Calculated properties

With r2SCAN on r2SCAN+rVV10 geometries, we obtain for Nb on the Ti site at the 180° ferroelectric domain wall on the (100) plane in tetragonal PbTiO3 (with a and b clamped to SrTiO3, charge +1, defect at (0.5, 0.5, 0.5) of the non-polar parent's cell, one defect per 145 Å² of wall, wall moving held flat) (remark: not checked against measurements; uncorrected for its images' field, which can attract the wall) an energy barrier for the DW to step through the point defect, easy direction of motion of 0.760 eV, an energy barrier for the domain wall to step through the defect in the harder direction of 0.761 eV, an overall energy barrier for the domain wall to pass the defect, easier direction of 0.817 eV and an E_a for domain-wall motion past the defect (overall, hard direction) of 0.817 eV.
Calculations on a vacancy of oxygen at the 180-degree domain wall on (010) in polar orthorhombic (Pca21) HfO2 (with the tetragonal pattern reversed and the polar layers in register, which is locally Pbca, charge 0, defect at (0.25, 0.25, 0.25) of the non-polar parent's cell, 4-fold O site, one defect per 53 Å² of wall, wall moving with oxygen staying in its cation tetrahedron) with r2SCAN on r2SCAN+rVV10 geometries (remark: not checked against measurements) yield an energy barrier for the DW to step through the point defect, easy direction of motion of 2.070 eV, an energy barrier for the domain wall to step through the defect in the harder direction of 2.070 eV, an overall energy barrier for the domain wall to pass the defect, easier direction of 2.074 eV, an E_a for domain-wall motion past the defect (overall, hard direction) of 2.080 eV and an E_b of the pristine domain wall (same wall area) of 2.063 eV.
Calculations on wurtzite ZnO with Co replacing Zn at the 180° domain wall on (21-30) (an IDB* with a kink every 2½ cells, whose step moves those kinks, charge 0, one defect per 89 Å² of wall) with LDA on r2SCAN+rVV10 geometries (remark: not checked against measurements; one structure has almost no gap) yield an energy barrier for the DW to step through the point defect, easy direction of motion of 0.550 eV, an energy barrier for the domain wall to step through the defect in the harder direction of 0.552 eV, an overall energy barrier for the domain wall to pass the defect, easier direction of 0.561 eV and an E_a for domain-wall motion past the defect (overall, hard direction) of 0.562 eV.
With r2SCAN on r2SCAN+rVV10 geometries, we obtain for Si in place of Al at the 180° domain wall on (21-30) in wurtzite AlN (an IDB* with a kink every 2½ cells, whose step moves those kinks, charge +1, one defect per 123 Å² of wall) (remark: not checked against measurements; uncorrected for its images' field, which can attract the wall) an energy barrier for the DW to step through the point defect, easy direction of motion of 1.707 eV, an energy barrier for the domain wall to step through the defect in the harder direction of 1.707 eV, an overall energy barrier for the domain wall to pass the defect, easier direction of 1.707 eV and an E_a for domain-wall motion past the defect (overall, hard direction) of 1.768 eV.